First-principles data

Si(111) with every top Si atom bearing a single H, etch step I(g) → I (on the site's own Ge), with the surface's Ge-I parted (the first reaction of I• near the Ge-Si back bond of (*Si)GeI3), A = 1.15 nm² per surface cell | transition-state theory on HSE06-D3(BJ)//r²SCAN+rVV10 with a ωB97M-V cluster correction (remark: r2SCAN+rVV10 missed its lab check on barriers; a barrierless path may exist; another bond may react more easily; its electronic state is in doubt; semilocal DFT tends to lower or remove radicals' barriers; without the halogen atom's spin-orbit coupling) | lg(r/s⁻¹) per free surface site at 25 °C, starting from the gas at a pressure of 1 Torr -13.4 | lg(r/s⁻¹) per free surface site at 250 °C, starting from the gas at a pressure of 1 Torr -5.9 | lg(r/s⁻¹) per free surface site at 600 °C, starting from the gas at a pressure of 1 Torr -1.9
a-SiO₂ (4.1 Si-CH₃/nm²), etch step (*O)2Si(CH3)2 + HCl(g) → (*O)2SiCl(CH3) + CH4(g) (HCl replacing CH3), at the Si atom initially bonded to two O (1.64, 1.65 Å) and two C (1.84, 1.85 Å), 1.84 Å bond cleaved, 1.45 nm² surface cell | transition-state theory on HSE06-D3(BJ)//r²SCAN+rVV10 with a CCSD(T) cluster correction (remark: r2SCAN+rVV10 missed its lab check on barriers; may include the release of crowding strain; one patch of a glass that a learned potential made; one site of one small amorphous model) | log10 of the rate of passage through the TS in s⁻¹ per free site from the gas-phase reactant at 1 Torr and 25 °C -29.1 | log10 of the rate of passage through the TS in s⁻¹ per free site from the gas-phase reactant at 1 Torr and 250 °C -15.6 | log10 of the rate of passage through the TS in s⁻¹ per free site from the gas-phase reactant at 1 Torr and 600 °C -8.3 | log10 of the rate constant in s⁻¹ for reaction from the adsorbed state at 25 °C -24.2 | log10 of the rate constant in s⁻¹ for reaction from the adsorbed state at 250 °C -9.0 | log10 of the rate constant in s⁻¹ for reaction from the adsorbed state at 600 °C -0.9
Cl-covered Si(001)-2×1, with one Ge atom just under the site, reaction SiH4(g) + Cl* → H* + SiH3Cl(g) (exchange with a surface group; the two bonds swap partners) at a surface Si atom, 2.36 nm² cell | transition-state theory on rev-vdW-DF2//r²SCAN+rVV10 (remark: not checked against measurements) | log rate (base 10, s⁻¹ per free site) with the gas at 1 Torr as the initial state, at 400 °C -7.9 | log rate (base 10, s⁻¹ per free site) with the gas at 1 Torr as the initial state, at 600 °C -5.4 | log rate (base 10, s⁻¹ per free site) with the gas at 1 Torr as the initial state, at 800 °C -3.7 | log rate (base 10, s⁻¹ per free site) with the gas at 1 Torr as the initial state, at 1000 °C -2.6